First-principles data

tungsten silicide (WSi2) (No. 139), W_i by DFT-PBEsol (remark: the same calculation in r2SCAN missed its lab check on diffusion in compounds; its lowest form is W on Si's site plus Si interstitial; a lower path may exist; may not be converged with the cell's size) → activation energy of diffusion, formation plus migration (in the basal plane, stoichiometric crystal at 300 °C) 10.96 eV, activation energy of diffusion, formation plus migration (along c, stoichiometric crystal at 300 °C) 12.17 eV